Calculated properties

## (100) B11 AuTi surface (P4/nmm, No. 129), d_slab = 8.3 Å
r2SCAN+SOC results
surface energy: 2.1 J/m²

## (010) monoclinic IrSi surface (P2₁/c, No. 14), d_slab = 6.8 Å
BEEF-vdW results
remark: doubtful: it includes the strain energy of another functional's geometry
surface energy: 2.0 J/m²

## Ti5Te4 (I4/m), (101) surface, 3.4 Å film
HSE06 results
remark: doubtful: it includes the strain energy of another functional's geometry
surface energy: 1.0 J/m²

## (010) monoclinic OS₂Yb₂ surface (P2₁/c, No. 14), d_slab = 6.7 Å
PBEsol results
surface energy: 1.2 J/m²